Within GGA-PBEsol, monoclinic Ca₂Si₃O₈ (space group No. 12) (-1% biaxial strain in the (001) plane) is found to have an onset of strong absorption (10 per μm) of 6.260 eV, a reflectance at 589 nm of 9.122 %, a refractive index at 589 nm of 1.865, an extinction coefficient at 589 nm of 0.000, a refractive index at 193 nm of 2.210 and an extinction coefficient at 193 nm of 0.171.